[hybrid DFT (HSE06)] Ga dangling bond (backed by three N) with added F near the interface of SiO2 on the polar faces of GaN, SiO2/GaN interface 1, gallium-polar (0001) orientation of the GaN, 0.6 Å into the GaN (remark: one site in one model; the site was built around H, so may be tight; a lower structure may be missing; not checked against measurements): binding energy (positive if bound) relative to interstitial F 4.9 Å into the GaN (Fermi level at mid-gap of GaN) = 3.66 eV, binding energy (positive if bound) relative to interstitial F 4.9 Å into the GaN (Fermi level at the CBM of GaN) = 3.38 eV